Computed values

DFT-r2SCAN predicts that LiHgSeBr (Pmm2) has an electron band mass of 0.23 m0.
DFT-r2SCAN gives CuAlSi2As4 (Pc) an E_form of -0.2 eV/atom.
DFT-r2SCAN predicts that the francium barium rhodium hydride FrBaRhH6 (F-43m) has a calculated density of 5.13 g/cc and a decomposition energy (negative if stable) of 28 meV atom⁻¹.
DFT-r2SCAN predicts that Sr8Ni2GeSi (P-6m2) has a volume of 39 Å³/atom.
DFT-r2SCAN predicts that the potassium holmium titanium oxide KHoTi2O6 (Cmmm) has a high-frequency dielectric constant ε∞ of 5.67, a frequency of the softest optical mode at the Brillouin-zone center of -88 cm-1 and a top of the phonon spectrum at Γ with the LO–TO correction applied of 840 cm-1.
DFT-r2SCAN gives PaZn2Al2 intermetallic (I4/mmm) a largest atomic magnetic moment of 0.91 μB, a saturation magnetization of 0.15 T, an abs(P(EF)) of 46 % and a min(E_non-FM) − EFM of 5 meV per magnetic atom.
r2SCAN+rVV10 predicts that the cesium nickel arsenide CsNi2As2 (I4/mmm) has a volume of 22 Å³/atom.
r2SCAN+rVV10 predicts that YNi2Zn3 intermetallic (P6/mmm) has a volume of 15 Å³/atom.
DFT-HSE06 predicts that MgSbAs (I212121) has a computed band gap of 1.4 eV.
DFT-HSE06 predicts that LiCa2AsO (Ima2) has a computed smallest direct gap of 1.95 eV.
DFT-r2SCAN predicts that the sodium tin iodide Na7Sn2I11 (C2/m) has a calculated density of 3.96 g/cc, a decomposition energy (negative if stable) of 20 meV atom⁻¹ and a cohesive energy Ec of 2.57 eV/atom.
r2SCAN with spin-orbit coupling gives Cu2Ga2Te3S (C2) a r²SCAN valence-band split-off gap Δso of 0.388 eV, a r²SCAN spin-splitting energy ΔE at the VBM of 8 meV, an αR (VBM, r2SCAN) of 0.53 eV Å, a r²SCAN VB-edge uniaxial spin fraction of 77 % and a r²SCAN-calculated overall uniaxial share of spin polarisation at the valence band edge of 74 %.
DFT-r2SCAN predicts that the tantalum nitride Ta4N5 (I4/m) has an E_form of -1.3 eV/atom.
DFT-r2SCAN predicts that the titanium niobium molybdenum nitride TiNb2MoN4 (P-6m2) has a calculated density of 7.71 g/cc, a cohesive energy Ec of 6.48 eV/atom and an electronic DOS g(EF) of 0.22 per eV per atom.
DFT-r2SCAN predicts that NaCo(CO3)2 (P-3) has a magnetic moment per atom of 0.0 μB/atom.
r2SCAN+rVV10 gives La3Lu intermetallic (Pm-3m) an E_form of 0.0 eV/atom.
DFT-HSE06 predicts that YPtSb (F-43m) has an E_form of -1.4 eV/atom.
DFT-PBEsol predicts that the zirconium titanium nitride ZrTiN2 (P4/mmm) has a calculated density of 6.49 g/cc and an electronic DOS g(EF) of 0.40 per eV per atom.
r2SCAN+rVV10, averaged at 300 K predicts that Cs2TeSe4 (C2/m) has an average hole effective mass of 0.94 m0.
DFT-PBEsol gives YAgBi2 intermetallic (P4/nmm) a logarithmic average phonon frequency ω_log of 8.7 meV and an electron–phonon coupling constant times mean square phonon energy of 39 meV².
r2SCAN+rVV10 predicts that the potassium lanthanum telluride KLaTe2 (R-3m) (element: La) has an electric field gradient Vzz at the La site of 1.67 10²¹ V/m², a ηQ(La) of 0.00, a CQ(¹³⁹La) of 8.33 MHz and a highest ¹³⁹La NQR frequency of 1.78 MHz.
DFT-HSE06 predicts that K2Zr(BO3)2 (R-3m) has a computed smallest direct gap of 5.30 eV.
r2SCAN+rVV10 predicts that the magnesium gallium nitride Mg2GaN (P6_3/mmc) has a volume of 15 Å³/atom.
r2SCAN+rVV10 predicts that BiSeI (Pnma) has a calculated density of 6.95 g/cc, a decomposition energy (negative if stable) of -20 meV atom⁻¹ and a cohesive energy Ec of 2.73 eV/atom. In the lab, BiSeI (Pnma) shows a density of 7.16 g/cm³ (298 K, X-ray).